In3Ga5As7Sb (P1), Pb substituting for Ga (site 2 of 5), 1 in 10 | DFT-r2SCAN | unit-cell parameter a: 4.208 Å | length of lattice vector b: 9.381 Å | unit cell dimension c: 11.14 Å | mean dopant-site bond length (CN = 4): 2.775 Å | relative variation of the volume per atom: 2.756 %
NaLa2FeO6 (R-3), Zr substituting for La, 1 in 6 | DFT-r2SCAN | unit-cell parameter a: 5.655 Å | unit cell dimension c: 13.21 Å | relative variation of the volume per atom: -0.433 %
SrCaRh2Ge2 (strontium calcium rhodium germanide) (No. 99) | DFT-r2SCAN | unit-cell parameter a: 4.204 Å | unit cell dimension c: 7.394 Å
BiSb3Te6, film, in (010) orientation,, thickness t ≈ 8 Å (ordered-cell indices) | DFT-PBEsol | unit-cell parameter a: 12.56 Å | length of lattice vector b: 13.06 Å | ⟨dNN⟩: 2.857 Å | vertical distance between the top and bottom atoms: 7.733 Å
MnFeZrSi2 (I-4m2), Mo substituting for Zr, 1 in 5 | DFT-r2SCAN | unit-cell parameter a: 3.659 Å | unit cell dimension c: 10.61 Å | mean dopant-site bond length (CN = 16): 3.014 Å | relative variation of the volume per atom: -1.394 %
PtPdSi (platinum palladium silicide) (No. 62), Ni_Pd defect, sublattice concentration 1/8 | DFT-r2SCAN | unit-cell parameter a: 6.404 Å | length of lattice vector b: 3.731 Å | unit cell dimension c: 7.220 Å | mean dopant-site bond length (CN = 13): 2.818 Å | relative variation of the volume per atom: -0.915 %
intermetallic YNiBi (No. 119), Pb_Bi defect, doped at 1 in 8, biaxially strained by +2% in the (001) plane | DFT-PBEsol | unit-cell parameter a: 4.609 Å | unit cell dimension c: 6.332 Å | mean dopant-site bond length (CN = 4): 2.803 Å | relative variation of the volume per atom: -0.013 %
AgH2SO5 (P-1) | DFT-r2SCAN | unit-cell parameter a: 5.223 Å | length of lattice vector b: 5.310 Å | unit cell dimension c: 7.757 Å